Formula	System	Method	Remark	Result
CH3CH2OH(ads) → CH2CH2OH(ads) + H(ads) on Ru(0001) at a PF3 precoverage of 2.9 nm⁻²	1.02 nm² of surface per periodic cell	r2SCAN+rVV10//rev-vdW-DF2	the same calculation in rev-vdW-DF2 missed its lab check on clean surfaces' barriers; any barrier to entering the layer is left out	apparent activation energy relative to the gas-phase reactant -0.62 eV
MoO2I2(ads) → MoOI2(ads) + O(ads) on Mo(321) at a B precoverage of 16.2 nm⁻²	1.11 nm² of surface per periodic cell	optB88-vdW//rev-vdW-DF2	the same calculation in rev-vdW-DF2 missed its lab check on clean surfaces' barriers; the saddle has no imaginary mode on a rigid slab; the surface itself rearranges; the search may have missed a lower arrangement of the layer	apparent activation energy relative to the gas-phase reactant -2.82 eV; transition-state energy relative to that on the clean surface, both referenced to the gas phase 3.92 eV
(CH3)3CNH2(ads) → CH3C(CH2)(CH3)NH2(ads) + H(ads) on Rh(111) at a CH2CHCH2 precoverage of 3.0 nm⁻²	1.01 nm² of surface per periodic cell	RPBE//rev-vdW-DF2	any barrier to entering the layer is left out	apparent activation energy relative to the gas-phase reactant 2.40 eV